Simulation summary

Within PET-OMat-S (machine-learned potential), CsNa2Au3 (P4/mmm) is found to have a lowest optical phonon frequency at Γ (imaginary shown as negative) of 30.99 cm-1.